Computed values

1. CsZnBr3 (space group C2/m), (001) surface, 11.6 Å film: mTASK ionization potential 6.89 eV
2. TiGeTe4 (space group Cmc21), sheet, 1 layer: r2SCAN+rVV10+SOC ionization potential 4.68 eV
3. orthorhombic zinc germanium nitride (space group #33), (010) surface, 16.0 Å thick film: vdW-DF-cx ionization potential 5.92 eV
4. ZnCd5S2Se4 (space group #157), (10-10) surface, 18.9 Å thick film: HSE06 ionization potential 6.36 eV
5. ordered GaAs0.5Sb0.5 (space group #31), (010) surface, 16.7 Å thick film: r2SCAN ionization potential 4.85 eV
6. MoSSe, P substitutional on Se (P(Se)) in a sheet, 1 out of 12: HISS ionization potential 6.16 eV
7. TlGeSbBr6 (space group #149), (11-20) surface, 10.7 Å thick film: r2SCAN ionization potential 6.49 eV
8. Al2Ga3N2P3 (space group #119), (100) surface, 5.4 Å thick film: r2SCAN ionization potential 4.75 eV
9. FeGeOSe (space group Pca21), sheet, 1 layer: r2SCAN (remark: not the ground state) ionization potential 4.63 eV
10. Pb3Se2Te (space group #164), (10-10) surface, 11.4 Å thick film: r2SCAN+rVV10 ionization potential 5.05 eV
11. Pb5STe4 (space group C2/m), (010) surface, 9.0 Å film: BEEF-vdW ionization potential 4.83 eV
12. Bi2Pb2S5 (space group #164), sheet, 2L: rev-vdW-DF2 ionization potential 6.22 eV